Simulation summary

## silicon nitride, nitrogen recoil atom, β-Si₃N₄ structure, single trajectory of a PKA given 17.2 eV, initially on a threefold axis and coordinated by 3 Si, 182-atom supercell, T = 0 K, recoil direction [0.03 -0.27 0.24 1], 41° from the direction to a bonded neighbor, impact parameter 0.9 Å with the N atom 2.7 Å ahead
DFT (r2SCAN) results
remark: not checked against measurements
stored energy E_stored of the displacement damage after structural relaxation: 8.59 eV

## aluminum nitride (P6₃mc), nitrogen recoil atom, wurtzite (B4), 4-fold coordinated by Al, 192-atom box at 0 K, initial momentum tilted about 3° from [101̄0] and 59° from the bond vector toward a neighbor, with the Al atom 3.6 Å ahead lying 0.5 Å off the recoil axis, one simulation with 15.7 eV transferred to the struck atom
HSE06 on r²SCAN geometries results
remark: not checked against measurements
stored energy E_stored of the displacement damage after structural relaxation: 9.17 eV

## aluminum oxide, oxygen recoil atom, corundum structure, PKA coordinated by 4 Al, 190-atom supercell at 0 K, recoil direction [-0.57 1 -0.43 -0.25], 48° from the direction to a bonded neighbor, impact parameter 1.1 Å with the O atom 4.5 Å ahead, single trajectory, PKA energy 32.6 eV
PBEsol on r²SCAN geometries results
remark: not checked against measurements
stored energy E_stored of the displacement damage after structural relaxation: 10.61 eV